Computed values

Q: What does HSEsol give for CaMgGe (P4/nmm) (remark: without LO-TO splitting)?
A: The highest zone-center phonon is 301 cm-1.